DFT results

Task: estimate the r2SCAN+rVV10 result for CoGa (110) grown on NaCl (100).
Answer: shortest distance across 2.56 Å and interface dipole 1.34 eV

Task: estimate the r2SCAN+rVV10 result for CaS (100) grown on AlP (110).
Answer: work of separation 0.407 J/m², shortest distance across 2.39 Å and interface dipole -1.30 eV

Q: What does r2SCAN+rVV10 give for hexagonal Co (0001) grown on AlF3 (0001), fit 2 (remark: this method failed a lab check: work of separation)?
A: The work of separation is 0.525 J/m².

Task: estimate the r2SCAN+rVV10 with HSE06 band edges result for a PtAl (110) contact to AlSb (110) (remark: this method failed a lab check: a barrier's change between two metals on one substrate).
Answer: electron barrier 0.915 eV and hole barrier 0.639 eV

Q: What does HSE06 with spin–orbit coupling give for In0.875Ga0.125As/In0.625Al0.375P on In0.625Al0.375As(001)?
A: The electron barrier from the first layer into the second is 0.956 eV, the hole barrier from the first layer into the second is 0.523 eV, the calculated first layer's gap is 0.362 eV and the calculated second layer's gap is 1.84 eV.

Task: estimate the r2SCAN+rVV10 result for In2O3 (110) grown on cubic ZrO2 (110).
Answer: work of separation 2.92 J/m², shortest distance across 2.09 Å and interface dipole 0.271 eV

Task: estimate the r2SCAN+rVV10 with HSE06 band edges result for LaOS (201) with a NaBr (100) overlayer.
Answer: valence offset (film less substrate) -2.88 eV and conduction offset (film less substrate) -0.0573 eV

Q: What does r2SCAN+rVV10 give for CoGa3 (001) grown on ZnTe (100) (remark: this method failed a lab check: work of separation)?
A: The work of separation is 1.71 J/m².

Q: What does r2SCAN+rVV10 with HSE06 band edges give for a TiSi2 (010) [Fddd] contact to BaSnO3 (100) (remark: this method failed a lab check: a barrier's change between two metals on one substrate)?
A: The electron barrier is -0.443 eV and the hole barrier is 3.03 eV.

Task: estimate the r2SCAN+rVV10 result for YAlO3 (001) grown on rhombohedral GeTe (11-20).
Answer: work of separation 0.563 J/m², shortest distance across 1.98 Å and interface dipole -0.928 eV

Q: What does r2SCAN+rVV10 with HSE06 band edges give for a PrCd (110) contact to rhombohedral LaAlO3 (10-14) (remark: this method failed a lab check: a barrier's change between two metals on one substrate; 4f levels left out)?
A: The electron barrier is 0.798 eV and the hole barrier is 4.45 eV.

Q: What does r2SCAN+rVV10 with HSE06 band edges give for Fm-3m Na2Se(111) on P21/c As2Se3(010)?
A: The valence offset (film less substrate) is 0.156 eV and the conduction offset (film less substrate) is 1.14 eV.

Q: What does DFT (r2SCAN) give for NaLi2LuF6 (space group R3)?
A: The bulk modulus is 53 GPa.

Task: estimate the r2SCAN+rVV10 result for SnO2 (101) grown on CaPtF6 (11-20).
Answer: work of separation 0.978 J/m², shortest distance across 2.10 Å and interface dipole -0.307 eV

Task: estimate the r2SCAN+rVV10 with HSE06 band edges result for a Pt (110) contact to cubic GaN (110) (remark: this method failed a lab check: a barrier's change between two metals on one substrate).
Answer: electron barrier 1.24 eV and hole barrier 1.77 eV
In experiments on Pt on GaN, the Schottky barrier for electrons is 1.1 eV (2e+17 carriers per cm³, n-type) and the Schottky barrier for holes is 1.4 eV (chemically cleaned, air-exposed surface, SXPS).

Q: What does r2SCAN+rVV10 with HSE06 band edges give for an IrO2 (100) contact to YScO3 (001), fit 2 (remark: this method failed a lab check: a barrier's change between two metals on one substrate)?
A: The electron barrier is 3.52 eV and the hole barrier is 2.79 eV.